According to DFT-LDA, Y3BiCl12 (Im-3m) (remark: doubtful: the cell and its end members may not have kept one structure) has an enthalpy of mixing ΔH_mix from the Pm-3m end members BiCl3 and YCl3 of 13.88 meV atom⁻¹.